{"formula": "thermal ALD of HfSi on Si-terminated HfSi(210) (axes b < c < a) from HfCp2Cl2, then SiH4", "case": "doses: 10 Pa for 2 s then 100 Pa for 10 s, with 5 s purges", "xc": "a mean-field microkinetic model on rev-vdW-DF2 (worse than guessing on published processes)", "remark": "this model missed its lab check; the model has no sink for the precursor's carbon, so any that stays limits growth; no growth of HfSi, with solid SiC favoured; that may be false, as this functional puts deposition too far uphill", "net growth per cycle of hafnium at a deposition temperature of 100 °C [atoms/nm²]": 0.00, "net growth per cycle of silicon at a deposition temperature of 100 °C [atoms/nm²]": 0.00, "net growth per cycle of hafnium at a deposition temperature of 200 °C [atoms/nm²]": 0.00, "net growth per cycle of silicon at a deposition temperature of 200 °C [atoms/nm²]": 0.00, "net growth per cycle of hafnium at a deposition temperature of 300 °C [atoms/nm²]": 0.00, "net growth per cycle of silicon at a deposition temperature of 300 °C [atoms/nm²]": 0.00}